Computed values

GGA-PBEsol predicts that hexagonal Y6CoBi2 in P-62m has an E_form of -0.52 eV atom⁻¹.

HSE12s gives an orthorhombic trinickel aluminide(100) slab in Pmmn (4.0 Å film) an E_vac − EF of 4.78 eV.

BEEF-vdW predicts that a (11-20) film of BaPdP (about 8 Å thick (on the ordered crystal's own axes)) has a calculated electronic band gap of 0.00 eV.

GGA-PBEsol gives N at the C position (next to 6 Nb) in trigonal TaNb2MoC2 in P3m1 (1 in 8) a N(E) within ~0.4 eV of EF of 0.388 states/eV per atom.

BLYP+D3 gives monoclinic ordered Zn1.5Hg0.5GeTe4 in C2 (remark: doubtful: the gap is so narrow that the bands may be inverted) an electron band mass of 0.22 m0.

r2SCAN+rVV10 predicts that a neutral Zr-on-Ge antisite in orthorhombic ordered Zr0.5Ti0.5Ge0.5Si1.5 in C2221 (36-atom cell, from the pure elements) (remark: doubtful: it includes the strain energy of another functional's geometry) has a formation enthalpy of 0.88 eV.

GGA-PBEsol gives Sb at the Pd position (site 2 of 2) in Ni3Ti-type TiPd3 (1 in 36) a N(E) within ~0.4 eV of EF of 0.708 states/eV per atom.

r2SCAN+D3(BJ) gives CdIn7Se8 in Cm (far pair) a pair interaction energy (negative = attractive) of 0.000 eV.

r2SCAN+rVV10 gives the (010) surface of CaH2PbO2Br2 in Cm (7.8 Å film) a calculated Eg (direct) of 3.889 eV.

GGA-PBEsol predicts that Sc at the Ru position in B2 TiRu in Pm-3m (25% Sc) has a N(E) within ~0.4 eV of EF of 0.948 states/eV per atom.

GGA-PBEsol predicts that Ti at the Sc position in pyrochlore Sc2Mn2O7 (1 in 8) (remark: doubtful: the cell isn't fully relaxed) has a substitution energy of 1.72 eV.

r²SCAN gives a neutral C vacancy (site 1 of 2) in Ti3VC3 in Cmcm (28-atom cell, from the pure elements) a formation enthalpy of 2.50 eV.

HSE gives Ti2PtCuAl2 in P-6m2 (remark: doubtful: it includes the strain energy of another functional's geometry) an E_form of -0.65 eV atom⁻¹.

EAM (force field) gives tetragonal Ag6Al in I4/mmm an elastic stiffness coefficient c44 of 44.14 GPa, a VRH Poisson's ratio of 0.363, a longitudinal wave velocity of the polycrystalline aggregate of 3.857 km/s, a transverse wave speed cT in a polycrystalline solid of 1.790 km/s and a Debye temperature derived from elastic moduli of 233.6 K.

GGA-PBEsol gives the (010) surface of AgCdGaTe3 in Cm (4.4 Å film) a calculated electronic band gap of 1.70 eV.

GGA-PBEsol gives a neutral Se-on-S antisite (site 3 of 3) in Mg2Cd6S3Se5 in Cm (32-atom cell, from the pure elements) a formation enthalpy of 0.17 eV.

GGA-PBEsol predicts that the (001) surface of TaRh in P4/nmm (17.9 Å film) has an E_vac − EF of 3.78 eV.

r²SCAN predicts that the (110) surface of Mn4Co3Ni in P4/mmm (8.0 Å film) (remark: doubtful) has a spin polarisation near the Fermi level of 14.39 %.

optB88-vdW predicts that a (100) thin film of Rh2CoSe6 (about 9 Å thick (on the ordered crystal's own axes), with Te for the outermost Se) has an E_vac − EF of 4.62 eV.

r²SCAN gives cubic francium astatide in Pm-3m an electron band mass of 0.22 m0.

mBEEF gives Cl substituting for O (site 1 of 6) in CdHg2SeO6 in P-1 (1 in 24) a total magnetization of the cell of 1 μ_B and a maximum spin magnetic moment on a single atom of 0.209 μ_B.

PET-OMat-S (machine-learned potential) predicts that Sb at the In position in chalcopyrite silver indium telluride (1 in 10) has a substitution energy of 1.32 eV.

r²SCAN predicts that Sc2LiAl2 in P4/mbm has an E_form of -0.27 eV atom⁻¹.

HISS predicts that the (100) surface of TiRh2Al in I4/mmm (4.1 Å film) has an E_vac − EF of 4.40 eV.